{"formula": "Rb2SmInI6", "sg": "R3", "xc": "r2SCAN+rVV10", "mean electron mass [m_e]": 0.87}
{"formula": "Mn3O16P4Sb", "sg": "Pm", "case": "Mössbauer hyperfine parameters of 121Sb", "xc": "r²SCAN", "isomer shift against InSb (Sb) [mm/s]": 7.24, "quadrupole coupling (Sb) [mm/s]": -5.49, "field gradient Vzz (Sb) [×10²¹ V/m²]": 12.5, "field gradient's asymmetry (Sb)": 0.72}